First-principles data

Crystal  Space group  Case  Functional  Remark  Result
monoclinic HfO2  P21/c  S on O's site next to a vacancy of O, on the O site with 3 Hf neighbours at a mean 2.08 Å and the O site with 3 Hf neighbours at a mean 2.08 Å, net spin 0 μB at charge 0 and 1 μB at charge -1, in a metastable form at charge 0  DFT-HSE06  one charge is never the lowest (negative U); the host also self-traps holes; such values missed their lab check  free-to-bound emission linewidth at 0 K (hole capture in charge state -1) 0.46 eV
wurtzite AlN  -  W at the Al position (W_Al), net spin 3 μB at charge 0 and 4 μB at charge -1  HISS  the spin is unsure; such values missed their lab check  spectral width of the emission at T = 0 K (e⁻ capture, initial q = 0) 0.42 eV; free-to-bound emission linewidth at 0 K (hole capture in charge state -1) 0.49 eV
beta-N4Si3  -  H-vacancy pair (H_i–v_N), on the N site with 3 Si neighbours at a mean 1.73 Å, net spin 1 μB at charge +1 and 0 μB at charge 0, in a metastable form at charge 0  DFT-HSE06  one charge is never the lowest (negative U); such values missed their lab check  spectral width of the emission at T = 0 K (e⁻ capture, initial q = +1) 0.63 eV
HfO4Zr  Pc  H-C pair (H_i–C_O), on the O site with 2 Hf + 1 Zr neighbours at a mean 2.11 Å, net spin 1 μB at charge 0 and 0 μB at charge -1, in a metastable form at charge -1  DD-r2SCAN  one charge is never the lowest (negative U); the host also self-traps holes; such values missed their lab check  free-to-bound emission linewidth at 0 K (hole capture in charge state -1) 0.50 eV